Computed values

r2SCAN meta-GGA run on orthorhombic Zr3CN2 (space group Immm) finished: 44 component of the elastic stiffness tensor in Voigt notation = 156 GPa, 55 component of the elastic stiffness tensor in Voigt notation = 197 GPa, 66 component of the elastic stiffness tensor in Voigt notation = 159 GPa